{"compound": "wz-AlN:Be,Sn with 16.7% Be and 16.7% Sn as percentages of all cation sites", "system": "no applied stress, one SQS realization with cell contents Al32Be8Sn8N48", "method": "r2SCAN meta-GGA", "remark": "not checked against measurements", "lattice constant a [Å]": 3.133, "c lattice parameter [Å]": 5.029}